Simulation summary

At the r²SCAN level, BaSrGa2H10 (space group Imm2) shows a directionally averaged hole effective mass (harmonic mean) of 0.714 m0.
According to HSE06, C$_{2}$N$_{2}$Te$_{3}$ (space group Pnma, #62) (remark: doubtful) has a directionally averaged hole effective mass (harmonic mean) of 0.815 m0.
According to r2SCAN+D4, C$_{28}$H$_{30}$O$_{2}$S$_{2}$ (space group P$\bar{1}$, #2) (3 GPa) (remark: doubtful: the cell isn't fully relaxed) has a directionally averaged hole effective mass (harmonic mean) of 1.555 m0.
According to SCAN, the chromium phosphide CrP$_{2}$ (space group P$\bar{6}$m2, #187) (remark: doubtful: the gap is so narrow that the bands may be inverted) has a directionally averaged hole effective mass (harmonic mean) of 0.578 m0.
At the rSCAN level, CaGeCl$_{4}$ (space group C2/m, #12) (in the CaSnCl$_{4}$ lattice) shows a directionally averaged hole effective mass (harmonic mean) of 1.345 m0.
At the r²SCAN level, Mg$_{7}$S$_{5}$Se$_{2}$ (space group R$\bar{3}$m, #166) shows a directionally averaged hole effective mass (harmonic mean) of 0.567 m0.
According to GGA-PBEsol, Na2LaYSe4 (space group P2/m) has a directionally averaged hole effective mass (harmonic mean) of 0.542 m0, an arithmetic mean of the Voigt and Reuss shear moduli of 23.60 GPa, an E$_{Hill}$ of 58.83 GPa, a ν (Hill average) of 0.247 and an isotropic aggregate V$_{P}$ of 3.885 km/s.
At the TASK level, CsSrCO$_{3}$F (space group P$\bar{6}$m2, #187) (-3% (11$\bar{2}$0) biaxial strain) (remark: doubtful) shows a directionally averaged hole effective mass (harmonic mean) of 2.445 m0.
At the LDA level, C17H15PO4 (space group P1) (remark: doubtful) shows a directionally averaged hole effective mass (harmonic mean) of 2.941 m0.
At the r²SCAN level, Al$_{4}$InP$_{2}$Sb$_{3}$ (space group Imm2, #44) (under uniaxial strain of -0.75% in the [001] direction) shows a directionally averaged hole effective mass (harmonic mean) of 0.232 m0, an energy difference ΔE with respect to the unstrained lattice of 0.303 meV per atom and a uniaxial stress (tension positive) of -0.482 GPa.
According to HSE06, pyrite-type SnO$_{2}$ (space group Pa$\bar{3}$, #205) (shear strain of +3.38% between the [110] and [001] directions) (remark: doubtful) has a directionally averaged hole effective mass (harmonic mean) of 1.880 m0.
According to r²SCAN, Cd$_{4}$Hg$_{2}$SeTe$_{5}$ (space group Cm, #8) has a directionally averaged hole effective mass (harmonic mean) of 0.130 m0.
According to GGA-PBEsol, the calcium palladium oxide CaPdO$_{3}$ (space group P6$_{3}$/mmc, #194) has a directionally averaged hole effective mass (harmonic mean) of 1.943 m0.
According to r²SCAN, the aluminum zirconium titanium oxide Al$_{4}$ZrTi$_{2}$O$_{12}$ (space group R$\bar{3}$, #148) (+3% [11$\bar{2}$0] uniaxial strain, lateral dimensions fixed) (remark: doubtful) has a directionally averaged hole effective mass (harmonic mean) of 1.413 m0.
According to HSE06, BaGa$_{2}$B$_{2}$O$_{7}$ (space group R32, #155) (remark: doubtful) has a directionally averaged hole effective mass (harmonic mean) of 7.676 m0.
According to GGA-PBEsol, KBa$_{2}$O$_{6}$I (space group R$\bar{3}$, #148) has a directionally averaged hole effective mass (harmonic mean) of 2.276 m0 and a median of the energy distribution of optical transitions of 8.934 eV.
According to r²SCAN, MoO$_{3}$-II (space group P2$_{1}$/m, #11) (remark: doubtful) has a directionally averaged hole effective mass (harmonic mean) of 1.710 m0.
At the GLLB-SC level, KAg$_{3}$ZrSe$_{2}$S$_{2}$ (space group Cmm2, #35) shows a directionally averaged hole effective mass (harmonic mean) of 0.851 m0.
According to GGA-PBEsol, BaB$_{2}$PbO$_{6}$ (space group R$\bar{3}$, #148) has a directionally averaged hole effective mass (harmonic mean) of 2.661 m0.
According to TASK, C$_{8}$H$_{12}$O$_{4}$ (space group P$\bar{1}$, #2) (4 GPa) (remark: doubtful) has a directionally averaged hole effective mass (harmonic mean) of 2.070 m0.
According to rVV10, GeH2Br2 (space group C2/m) (on the lattice of GeH2Cl2) (remark: doubtful) has a directionally averaged hole effective mass (harmonic mean) of 1.662 m0.
According to HSEsol, C$_{3}$H$_{5}$N$_{9}$ (space group P$\bar{1}$, #2) (-3% (001) biaxial strain) (remark: doubtful) has a directionally averaged hole effective mass (harmonic mean) of 4.845 m0.
At the optB88-vdW level, the scandium yttrium gallium nitride Sc$_{2}$Y$_{2}$GaN$_{5}$ (space group R$\bar{3}$m, #166) shows a directionally averaged hole effective mass (harmonic mean) of 0.598 m0.
At the r2SCAN+D3(BJ) level, C13H10N4O5 (space group C2) (at 0.5 GPa) (remark: doubtful) shows a directionally averaged hole effective mass (harmonic mean) of 3.254 m0.